Relaxed structures from a DFT study of a free-standing (001) film of 5 cation layers cut from tetragonal (P42/nmc) ZrO2; indexed on a 3.6 × 3.6 × 5.2 Å cell, bare

They can include metastable forms, forms that only their symmetry keeps from distorting, and reference structures, such as a clean host or a free molecule. Many lattices were held, and may come from another functional. Learned potentials proposed many of the starting structures, and made any amorphous part.

A film (20 O and 10 Zr atoms), relaxed in r2SCAN+rVV10:
30
Lattice="5.0837 0 0 0 5.0837 0 0 0 26.8" pbc="T T F"
O 3.926 3.097 7.007
O 1.415 0.722 7.197
Zr 2.672 4.346 7.915
Zr 0.099 1.922 8.112
O 3.914 0.508 8.775
O 1.221 3.441 9.045
O 3.749 3.151 9.639
O 1.057 1.029 9.941
Zr 4.881 4.601 10.551
Zr 2.328 2.28 10.868
O 3.608 0.783 11.455
O 1.253 3.812 11.822
O 3.805 3.449 12.283
O 1.435 1.394 12.654
Zr 2.716 4.961 13.229
Zr 0.174 2.667 13.571
O 3.977 1.151 14.146
O 1.264 4.18 14.517
O 3.795 3.816 14.978
O 1.067 1.762 15.345
Zr 4.871 0.265 15.932
Zr 2.339 3.027 16.25
O 3.6 1.516 16.859
O 1.207 4.477 17.161
O 3.763 4.187 17.757
O 1.373 2.036 18.025
Zr 2.641 0.622 18.688
Zr 0.13 3.281 18.885
O 3.957 1.822 19.605
O 1.385 4.53 19.793
